First-principles data

r²SCAN gives the (010) surface plane of Hg₂CdS₂Se (space group Cmc2₁) (3.6 Å thick) a surface energy of 0.21 J/m2.
vdW-DF3-opt2 predicts that ordered Cd₀.₂₅Zn₀.₇₅Se₀.₅Te₀.₅ (space group Amm2) (remark: doubtful: it includes the strain energy of another functional's geometry) has an energy of formation of -0.48 eV/atom.
WC predicts that the Rh_Mo defect in A15 Mo₃Ge (substituted fraction x = 1/24) has a density of states within about 0.4 eV of the Fermi level of 0.570 states/eV per atom.
PET-OMAD-S (machine-learned potential) gives ordered In₀.₄Ga₀.₂Al₀.₄As (space group Imm2) a bulk modulus of 61 GPa.
GGA-PBEsol gives CdScTa (space group Fmm2) (remark: doubtful: the average over energy may be far from the value at the Fermi level itself, and can even change the other way) a density of states within about 0.4 eV of the Fermi level of 0.673 states/eV per atom.
optB86b-vdW predicts that the (100) surface plane of Ru₂ScP₂ (space group I4/mmm) (6.0 Å thick) has a density of states within about 0.2 eV of the Fermi level of 0.656 states/eV per atom.
r²SCAN gives the S_Se defect in SnCdCuAgSe₄ (space group I4̄) (substituted fraction x = 1/20) a calculated gap between filled and empty levels of 0.037 eV.
r²SCAN predicts that the (110) surface of rock-salt SnAs (space group Fm-3m) (8.1 Å film) has a surface energy of 0.51 J/m2.